Calculated properties

formula, theory, remark, calculated Tauc gap [eV], refractive index at 633 nm
amorphous 71ZrO2-18.3Bi2O3-10.7HfO2 (mol%), r2SCAN with HSE06's shift, a learned potential made the glass, 3.71, 2.290